| compound | space group | system | theory | remark | result |
|---|---|---|---|---|---|
| amorphous Al2O3 on amorphous InGaZnO4 | - | added W atom (bonded to 6 O at 1.78 to 2.28 Å; 6.7 Å into the amorphous InGaZnO4 from the interface) at W on Ga's site with added H (charge +4; 6.7 Å into the amorphous InGaZnO4 from the interface) in a stack | HSE06 hybrid DFT | one small model of the interface; includes a wider rearrangement of the stack | intrinsic-atomic-orbital (IAO) charge of W (ground state) 1.98 e |
| amorphous Ga-Zn oxide (Ga:Zn = 5:1) | - | Ga atom (bonded to 4 O; 3.59 Å from the defect) at an O vacancy holding one H (charge -1; as H on metal; the missing O was bonded to 3 Ga; nearest metals Ga at 1.8 Å, Ga at 1.8 Å, Ga at 1.9 Å, Zn at 3.6 Å and Ga at 3.6 Å) | r2SCAN meta-GGA | such values missed their lab check; a learned potential made the glass; metals trap two of the electrons | quadrupole coupling C_Q of ⁷¹Ga 9.6 MHz; field-gradient asymmetry η 0.60 |
| low quartz (SiO2) | - | Ga(Si)–Ga(Si), charge -1, spin 1/2, about C1 symmetry, nucleus: O with 2 Ga at 1.90 to 1.92 Å, with the most spin | r2SCAN on HSE06 geometries | - | quadrupole coupling eQVzz/h of ¹⁷O -14.1 MHz; net spin on the atom (in its Voronoi cell) 0.904 electrons |
| zincblende BAs | - | Br(i), at the lowest point of the migration energy curve | r2SCAN meta-GGA | not checked against measurements | relaxation volume (charge +1, Fermi level at the valence band top) 29.9 Å³; relaxation volume (charge +1, Fermi level at the conduction band bottom) 28.8 Å³ |
| ordered Mg0.5Zn0.5O | No. 26 | P(Zn), chemically ordered alloy | r2SCAN meta-GGA | - | distance from the P atom to its nearest neighbour, O (charge +3) 1.55 Å; displacement of the P atom from the lattice site (charge +3) 0.05 Å; distance from the P atom to its nearest neighbour, O (charge +1) 1.64 Å; displacement of the P atom from the lattice site (charge +1) 0.09 Å |
| the reaction Ru(tmm)(CO)3* → Ru(tmm)(CO)2* + CO* on Al-terminated RuAl(100) precovered with 3.1 CH3CH(CH2)CH3 per nm² | - | 1.61 nm² cell, tmm: trimethylenemethane | harmonic transition-state theory on r2SCAN+rVV10//rev-vdW-DF2 | the same calculation in rev-vdW-DF2 missed its lab check on clean surfaces' barriers; any barrier to entering the layer is left out; may be too fast, as any rise to the separated fragments isn't counted | log10 of the reaction probability per collision from the gas (300 °C, if the layer doesn't block it) -0.5 |
| gaseous MgCp(OSiMe3) | - | name: (cyclopentadienyl)(trimethylsiloxo)magnesium | ωB97M-V without VV10//ωB97X-D3(BJ) | - | dipole moment 2.24 D |
| aqueous cleavage of the Si-As bond of SiH2(OH)-AsH2 (a cluster model of arsenic-doped silicon) by F⁻ with NH4⁺ | - | associative route in 1 M pre-associated etchant with 3 extra explicit solvent waters | LC-ωPBE-D3(BJ)/SMD//B3LYP-D4 | this method missed its lab check; the change with temperature is unreliable | log10 of the Eyring rate per bond in s⁻¹ (80 °C, 1 mol/L of preassociated etchant) 4.8 |
| NH3 on Mo(321) with 9.0 preadsorbed CO per nm² | - | periodic surface cell of 1.11 square nanometres | rev-vdW-DF2 | the layer has a lower arrangement that the search missed; the search may have missed a lower arrangement of the layer | net Bader charge on the adsorbate 0.17 e; work function change on adsorption -0.67 eV; highest harmonic wavenumber of the adsorbate 3398 cm-1 |
| decomposition of surface-bound Rh(CH2CHCH2)3 to surface-bound Rh(CH2CHCH2)2(CH2CHCH) and H on Rh(211) with 7.9 coadsorbed O atoms per nm² | - | periodic surface cell of 1.78 square nanometres | RPBE//rev-vdW-DF2 | - | energy of the transition state relative to the gas-phase reactant 1.31 eV |
| VN | No. 187 | vacancy-mediated migration of Cr, substituting for V, as a complex with a vacant V site | optB86b-vdW on r2SCAN geometries | not checked against measurements | solute-vacancy binding energy (positive if they attract) 0.04 eV |
| rutile-structured TiO2 with 1 bismuth substituted for titanium and 1 interstitially incorporated hydrogen per 16 formula units | - | relaxed to zero stress, lowest-energy configuration sampled, SG P1 | HSE06 on r2SCAN+rVV10 geometries | not checked against measurements; the rutile cell can't hold a distortion that may lower it | calculated band gap 2.51 eV |